Zn5Se2Te3 in R3m by Stillinger-Weber (force field) => lowest optical phonon frequency at Γ (imaginary shown as negative) 35.52 cm⁻¹
In1 N6 Sc5 in C2/m, no. 12 by PET-OMat-S (machine-learned potential) => lowest optical phonon frequency at Γ (imaginary shown as negative) 153.2 cm⁻¹
Co2 Mo1 Si2 Ti1 in Pmc2_1, no. 26 by DFT-PBEsol => lowest optical phonon frequency at Γ (imaginary shown as negative) 151.1 cm⁻¹
Ag1 Hf1 Ti1 in I4mm, no. 107 by DFT-PBEsol => lowest optical phonon frequency at Γ (imaginary shown as negative) 111.2 cm⁻¹